compound & space group & case & method & theoretical VBM–CBM gap [eV] \\
\hline
trigonal GaAl₃N₃As & P3m1, trigonal & (0001) plane strained biaxially by -1.6% & HSE06 hybrid DFT & 0.00 \\
ScCoAl5 & P4/mmm & - & HSE12s+SOC & 0.00 \\